First-principles data

When Ga₂Te₃ (Cc, monoclinic) is calculated with r2SCANh, of the electrons alone, at long wavelengths, the refractive index anisotropy (Δn) is 0.118 and the real part of the refractive index is 2.968.

We ran B3LYP, of the electrons alone, at long wavelengths on Zn₂GeS₄ (I4̄2m, tetragonal) and found that its refractive index anisotropy (Δn) is 0.049 and its real part of the refractive index is 2.259.

We ran HSE06, of the electrons alone, at long wavelengths on orthorhombic Sc₂Mo₃O₁₂ and found that its refractive index anisotropy (Δn) is 0.023 and its real part of the refractive index is 1.718.

When AlSiCN (Pmn2₁, orthorhombic) is calculated with r2SCAN, of the electrons alone, at long wavelengths, the refractive index anisotropy (Δn) is 0.108 and the real part of the refractive index is 2.316.

We ran r2SCANh, of the electrons alone, at long wavelengths on CuMg₂InSe₄ (I4̄2m, tetragonal) and found that its refractive index anisotropy (Δn) is 0.079 and its real part of the refractive index is 2.398.

We ran r2SCANh, of the electrons alone, at long wavelengths on X2-Sc₂SiO₅ and found that its refractive index anisotropy (Δn) is 0.026 and its real part of the refractive index is 1.860. Experimentally, it has a refractive index of 1.84 (monoclinic C2/c, single crystal, middle principal value).

When KSnAs (P6₃mc, hexagonal) is calculated with r2SCAN, of the electrons alone, at long wavelengths, the refractive index anisotropy (Δn) is 0.665 and the real part of the refractive index is 2.969.

We ran r2SCAN0, of the electrons alone, at long wavelengths on Y₃InO₆ (Ia3̄, cubic) and found that its refractive index anisotropy (Δn) is 0.000 and its real part of the refractive index is 1.872.

When ordered Sr₀.₇₅Ca₀.₂₅O (Pm3̄m, cubic) is calculated with r2SCANh, of the electrons alone, at long wavelengths, the refractive index anisotropy (Δn) is 0.000 and the real part of the refractive index is 1.842.

When Mg2GaSbN4 (Pmn21) is calculated with r2SCAN, of the electrons alone, at long wavelengths, the refractive index anisotropy (Δn) is 0.136 and the real part of the refractive index is 2.268.

We ran r2SCANh, of the electrons alone, at long wavelengths on pyrochlore Tb₂Sn₂O₇ and found that its refractive index anisotropy (Δn) is 0.000 and its real part of the refractive index is 1.968.

When AgGaSnS₄ (I4̄, tetragonal) is calculated with r2SCANh, of the electrons alone, at long wavelengths, the refractive index anisotropy (Δn) is 0.014 and the real part of the refractive index is 2.361.

We ran r2SCAN, of the electrons alone, at long wavelengths on Zn₃Mo₂O₉ (P2₁/m, monoclinic) and found that its refractive index anisotropy (Δn) is 0.052 and its real part of the refractive index is 1.867.

When LuGaO₃ (P6₃cm, hexagonal) is calculated with r2SCAN, of the electrons alone, at long wavelengths, the refractive index anisotropy (Δn) is 0.006 and the real part of the refractive index is 1.991.

We ran r2SCAN, of the electrons alone, at long wavelengths on Na₃CuO₂ (P4₂/mnm, tetragonal) and found that its refractive index anisotropy (Δn) is 0.001 and its real part of the refractive index is 1.780.

When Rb₃Nb(O₂)₄ (I4̄2m, tetragonal) is calculated with r2SCANh, of the electrons alone, at long wavelengths, the refractive index anisotropy (Δn) is 0.001 and the real part of the refractive index is 1.613.

When RaCa3Ti4O12 (P4/mmm) is calculated with r2SCANh, of the electrons alone, at long wavelengths, the refractive index anisotropy (Δn) is 0.006 and the real part of the refractive index is 2.301.

We ran HSE06, on the structure from r2SCAN+U, of the electrons alone, at long wavelengths on In₃MoO₇ (P2₁, monoclinic) and found that its refractive index anisotropy (Δn) is 0.102 and its real part of the refractive index is 2.247.

We ran HSE06, on the structure from r2SCAN+U, of the electrons alone, at long wavelengths on fresnoite-type Tl₂V₃O₈ and found that its refractive index anisotropy (Δn) is 0.060 and its real part of the refractive index is 1.969.

We ran HSE06, of the electrons alone, at long wavelengths on Ba₃W₂O₉ (C2/c, monoclinic) and found that its refractive index anisotropy (Δn) is 0.117 and its real part of the refractive index is 2.033.

When CuZn₃InS₅ (P1, triclinic) is calculated with r2SCANh, of the electrons alone, at long wavelengths, the refractive index anisotropy (Δn) is 0.037 and the real part of the refractive index is 2.398.

When Sm3GaO6 (Cmc21) is calculated with HSE06, of the electrons alone, at long wavelengths, the refractive index anisotropy (Δn) is 0.031 and the real part of the refractive index is 1.937.

We ran r2SCAN, of the electrons alone, at long wavelengths on ZnAl2O4 spinel (Fd-3m) and found that its refractive index anisotropy (Δn) is 0.000 and its real part of the refractive index is 1.795. Experiment gives ZnAl2O4 (Fd-3m) a refractive index of 1.8 (gahnite, at 589 nm, approximate value).

When Ca₂ScRuO₆ (P2₁/c, monoclinic) is calculated with HSE06, on the structure from r2SCAN, of the electrons alone, at long wavelengths, the refractive index anisotropy (Δn) is 0.034 and the real part of the refractive index is 2.277.